Computed values

amorphous InGaZnO4 of low density (4.75 g/cm³), Zn atom (bonded to 4 O; to 3 O without the defect; 3.29 Å from the defect) at an O vacancy (charge +2; the missing O was bonded to 1 In and 2 Ga; nearest metals In at 2.5 Å, Ga at 2.6 Å, Ga at 2.8 Å, Zn at 3.3 Å and Zn at 3.3 Å)
functional: LAK on r2SCAN geometries
remark: such values missed their lab check; a learned potential made the glass
⁶⁷Zn NMR quadrupolar coupling parameter C_Q: 43.9 MHz

Hf₀.₅Zr₀.₅O₂ in the polar orthorhombic Pca2_1 structure with Al replacing 3.12% and Ga replacing 3.12% of the cations, charge-balanced by vacancies on 1.56% of the O sites, fully relaxed Hf₁₅Zr₁₅AlGaO₆₃ supercell, one special quasi-random structure
functional: r2SCAN+rVV10
volume/cation: 33.28 Å^3
average polar anion displacement relative to the fluorite structure: 0.243 Å

reaction of Si(NH₂)₂F-NHSiH₃ (SiN cluster model) with liquid water to break the Si-N bond, 3 additional explicit water molecules, pure water, associative mechanism
functional: ωB97M-V/SMD//B3LYP-D4
remark: this method missed its lab check
relative electronic energy of the pre-reactive complex (separated reactants set to zero): -35.1 kJ/mol
electronic energy of the first transition state (Si-O bond formation) relative to the separated reactants: -17.9 kJ/mol
electronic energy of formation of the first intermediate (adduct) from the isolated reactants: -24.8 kJ/mol
electronic energy of TS2 (3 H transfers) relative to the separated reactants: 4.3 kJ/mol
electronic energy of the second intermediate (adduct) relative to the isolated reactants: -91.8 kJ/mol
electronic energy of the third transition state (hydrogen transfer) with respect to the separated reactants: -24.0 kJ/mol

zinc-blende indium monophosphide (space group F4̄3m), Fe_In center, 1 × 10^20 defects per cm^3, each with charge -1 and 4 unpaired electrons, no phonon scattering by free carriers
functional: r2SCAN + T-matrix and Boltzmann transport
remark: this method missed its lab check on dopants that give free carriers; the defect's scattering is probably a little low; leaves out scattering by the defect's spin or reorientation
phonon thermal conductivity k_ph at 300 K for a Casimir length of 20 nm: 4.07 W/m·K
phonon thermal conductivity k_ph at 300 K for a Casimir length of 100 nm: 9.61 W/m·K
phonon thermal conductivity k_ph at 300 K for a Casimir length of 1000 nm: 21.1 W/m·K

clean α-Al₂O₃(0001), F atom (bonded to Al of the surface) of the adsorbed product of the step MoF6 → MoF5* + F*, surface coverage 0.73 nm⁻²
functional: r2SCAN+rVV10
remark: the product may have lower forms
F–Al(surf) bond length: 1.67 Å
z coordinate relative to the highest non-hydrogen atom of the slab without adsorbate: 2.3 Å

O on N's site in a stack of orthorhombic Hf0.5Zr0.5O2 between TiN(111) electrodes with 5.6 more O per nm², 6-fold Ti-coordinated site in the electrode, 3.5 Å from interface 1, 6.3×10¹³ cm⁻²
functional: DFT (r2SCAN)
remark: one site in one model; not checked against measurements
defect formation energy for electrons exchanged with the electrode Fermi level, with respect to O₂ and N₂ molecules: -1.89 eV

gaseous SnCl2(OtBu), name: (tert-butoxo)dichlorotin
functional: ωB97X-D3(BJ)
Hirshfeld atomic charge of Sn: 0.53 e
Hirshfeld q_min(Cl): -0.20 e
most positive Cl net atomic charge by Hirshfeld partitioning: -0.19 e
Hirshfeld charge on the tert-butoxide ligand: -0.14 e
unpaired spin population on tin from Hirshfeld analysis: 0.56
Hirshfeld atomic spin population of each Cl: 0.13

baddeleyite-type (P21/c) Hf₀.₅Zr₀.₅O₂ with Si substituting 3.12% of the cations and uncompensated vacancies on 1.56% of the O sites, fully relaxed Zr₁₆Hf₁₅SiO₆₃ supercell, one special quasi-random structure
functional: DFT (LDA)
remark: not checked against measurements; the gap is narrow, which makes responses unsure
⟨ε^S⟩, static relative permittivity: 19.2
tr(ε_∞)/3: 5.51
smallest principal value of ε_r^S (static): 15.6
intermediate principal value of the clamped static dielectric tensor: 19.5
maximum principal static dielectric constant, strain-clamped: 22.5

a-InGaZnO (In:Ga:Zn = 3:1:2), In atom (bonded to 6 O at 2.14 to 2.29 Å), pristine, quenched model 6
functional: r2SCAN with semicore states
remark: such values missed their lab check, which had only other elements; a learned potential made the glass
¹¹⁵In NMR quadrupolar coupling parameter C_Q: 209 MHz

Ti substituting for one Mo atom at a depth of 2.4 Å in Si-terminated hexagonal MoSi₂(101̄1)
functional: BEEF-vdW on rescaled rev-vdW-DF2 geometries
remark: the same calculation in rev-vdW-DF2 missed its lab check on pure metals
formation energy of substitutional Ti on the Mo site (referenced to the elemental solids): -0.05 eV
segregation energy relative to the equivalent site 4.6 Å below the surface (negative if this site is favored): 0.20 eV

isolated neutral He–Ba diatomic system, lowest-lying state found, central collision (b = 0), energy in the centre-of-mass frame
functional: scalar-relativistic ωB97M-V
remark: not checked against measurements
turning-point distance for a collision energy of 1000 eV: 0.2951 Å
turning-point distance for a collision energy of 3000 eV: 0.1714 Å

gas-phase reaction Ti(NMe2)3(OiPr) → Ti(NMe2)3 + OiPr
functional: a collision-limit estimate on ωB97M-V//PBE0-D3(BJ)
remark: not checked against measurements; unsure, as CCSD(T) disagrees
log10 of the upper limit to the high-pressure-limit rate constant (s⁻¹) at 200 °C: -28.3
log10 of the upper limit to the high-pressure-limit rate constant (s⁻¹) at 300 °C: -19.9
log10 of the upper limit to the high-pressure-limit rate constant (s⁻¹) at 400 °C: -14.0

the aqueous equilibrium [Ti(C2H3O2)(OH)3(H2O)] + C2H4O2 ⇌ [TiO(C2H3O2)2(H2O)2] + H2O, ligand, in any protonation state: acetate
functional: DLPNO-CCSD(T)/CBS//B3LYP-D4 plus ωB97M-V/SMD solvation with no outer waters
remark: not checked against measurements, and ωB97M-V/SMD's mean absolute error on binding constants is 8.1 log units
logarithmic equilibrium constant log K at 25 °C: 9.8

the aqueous oxidation of the Si-H bond of Si(NH2)3-H (a cluster model of hydrogen-rich nitride or polysilazane) by H2O2, 3 further explicit waters, etchant at 1 mol/L, multistep oxidation
functional: ωB97M-V/SMD//B3LYP-D4
remark: this method missed its lab check; the vibrations don't confirm a saddle
Gibbs free energy of the first transition state (Si-O bond formation) relative to the separated reactants at 25 °C: 55.6 kJ/mol

an extra O atom in amorphous Ti35Al15N50, in one cell, at the highest saddle of the easiest endless path, with nearby atoms Ti 1.86, Ti 1.95, N 2.51 Å away, without zero-point energy
functional: PBEsol on rescaled r2SCAN geometries
remark: not checked against measurements; the glass itself settled at a saddle, which makes this unsure; for H in metallic glasses such barriers are mostly above the measured ones; a learned potential made the glass
permeability activation energy E_Φ per atom referenced to ³O₂(g): -1.74 eV
activation barrier for diffusion: 3.43 eV

wz-GaN:Be,Sn with 25% Be and 25% Sn as percentages of all cation sites, cell and ions relaxed to zero stress, one Ga₂₄Be₁₂Sn₁₂N₄₈ SQS cell, single ferroelectric domain
functional: DFT-PBEsol
remark: not checked against measurements
C11: 292 GPa
C12: 105 GPa
C13: 95 GPa
C33: 322 GPa
C44: 83 GPa

La-doped polar orthorhombic HfO₂ (Pca2₁) with La on 6.25% of cation sites and charge-compensating vacancies on 1.56% of O sites, (001)-oriented film at -1% biaxial strain, single Hf₃₀La₂O₆₃ special quasirandom structure
functional: DFT (r2SCAN)
remark: not checked against measurements
⟨ε^S⟩, static relative permittivity: 21.8
through-thickness static dielectric constant at fixed strain: 23.2
tr(ε_∞)/3: 4.69
static relative permittivity ε_r along the long axis a at constant strain: 19.6
low-frequency dielectric constant along [010], clamped cell: 22.7
clamped static relative permittivity along the polar axis c: 23.2

RuAl(110) (clean surface), O atom (in CO; bonded to C; one of 2 alike) of reacted dicobalt hexacarbonyl tert-butylacetylene (split into C10H9Co2O4 (on Al and Ru), 2 × CO (on Ru) and H (on Ru)), surface coverage 1.00 nm⁻²
functional: RPBE ΔSCF on r2SCAN+rVV10 geometries
remark: not checked against measurements; other products may be lower
core-level O 1s binding-energy shift (relative to O bonded to C in gaseous CCTBA, after adding the adsorbate-free surface's work function): -3.11 eV

clean tungsten (110) surface, reaction MoCl5 → MoCl4* + Cl* at a full inhibitor layer of trichloro(propyl)silane (bound by Si(nPr)Cl3 → SiC3H7* + 3 Cl*; 1.3 per nm²), in-plane cell area 1.48 nm²
functional: optB88-vdW//r2SCAN+rVV10
remark: not checked against measurements; other bonds change too; the inhibitors move aside, over an unknown barrier
reaction energy to the adsorbed products, relative to the separated reactants: -5.15 eV

the gas-phase dissociative ionization e⁻ + iPrOH → OiPr⁺ (rearranged) + H + 2 e⁻, parent molecule: isopropanol
functional: B2GP-PLYP-D3(BJ)//ωB97X-D3(BJ)
remark: this method's mean absolute error is over its lab check's limit
0 K thermochemical limit for the reaction: 9.99 eV

elementary step C₂H₅* → C₂H₄* + H* over the silicon-terminated (021) facet of C49-phase TiSi₂ (axis convention a < c < b)
functional: harmonic transition-state theory on optB88-vdW//rev-vdW-DF2
remark: the same calculation in rev-vdW-DF2 missed its lab check on barriers
log10 k_f(200 °C) in s⁻¹: -3.3
log10 k_f(300 °C) in s⁻¹: -0.5
log10 k_f(400 °C) in s⁻¹: 1.4
log10(k_rev/s⁻¹) at 300 °C, per site at unit coverages: 2.5

IrAl (space group Pm3̄m), Ti_Ir center
functional: PBEsol + defect scattering theory
remark: not checked against measurements; may not be converged with the cell's size; spin-orbit coupling would change it; the functionals differ widely
dρ_0/dc (c → 0): 16.6 μΩ cm per at.%

bare Cu(111) substrate, ordered monolayer of the carboxylic acid C12H22O2 (R-COOH → RCOO* + ½ H2, R = undec-10-enyl), molecular coverage 4.55 nm⁻², 1 per periodic cell
functional: optB88-vdW on rev-vdW-DF2 geometries
remark: not checked against measurements
SAM formation energy per molecule vs the unfunctionalized surface and gas-phase precursor (negative if exothermic): -1.89 eV

gaseous Mo(NtBu)Cl2, name: (tert-butylimido)dichloromolybdenum
functional: r2SCAN-D4//ωB97X-D3(BJ)
remark: not checked against measurements
vertical ionization energy: 7.90 eV
AIE: 7.63 eV
electron affinity at the fixed neutral geometry: 1.27 eV